Computed values

rock-salt InAs (Fm-3m), (001) surface, 14.4 Å film
functional: DFT-PBE
specific surface energy: 0.3 J m⁻²
measured: InAs (F-43m): surface energy 0.43 J/m² (single crystal, (110) face, indentation)

beta-Si₃N₄, (0001) facet, d_slab = 7.3 Å
functional: DFT-PBEsol
specific surface energy: 3.0 J m⁻²
measured: Si3N4 (phase not stated): mean surface energy 1.8 J/m² (powder, clean, not oxidised)

HfTiC₂ (No. 123), (110) facet, d_slab = 4.5 Å
functional: MACE-MPA-0 (machine-learned potential)
specific surface energy: 2.0 J m⁻²

PtPdTe₄ (No. 14), (010) facet, d_slab = 9.9 Å
functional: DFT-PBE
specific surface energy: 0.3 J m⁻²

W₂MoSi₆ (No. 71), (001) facet, d_slab = 9.7 Å
functional: DFT-PBE
specific surface energy: 2.7 J m⁻²

Ga₃AlN₃P (No. 8), (010) facet, d_slab = 6.7 Å
functional: r2SCAN+rVV10
specific surface energy: 1.1 J m⁻²

AgCu₂Sn (No. 31), (100) facet, d_slab = 6.7 Å
functional: DFT-PBE
remark: doubtful: it includes the strain energy of another functional's geometry
specific surface energy: 0.8 J m⁻²

AlN (No. 216), (110) facet, d_slab = 6.2 Å
functional: PBE+D3
remark: doubtful: it includes the strain energy of another functional's geometry
specific surface energy: 2.6 J m⁻²